At the hybrid DFT (HSE06) level, the fluorine–manganese complex (F_i–Mn_Ga) in hexagonal GaN (charge -1, spin 2, about Cs symmetry, nucleus: Mn with 1 F at 1.82 Å and 4 N at 1.95 to 2.08 Å, part of the defect and with the most spin) (remark: transition-metal guests' couplings missed their lab check; the orbital term is left out, and may be large) shows a principal ⁵⁵Mn hyperfine value (smallest in size) of -70.6 MHz, a principal ⁵⁵Mn hyperfine value (middle in size) of -72.7 MHz, a principal ⁵⁵Mn hyperfine value (largest in size) of -165 MHz and a core-polarization part of the isotropic ⁵⁵Mn hyperfine coupling of -236 MHz.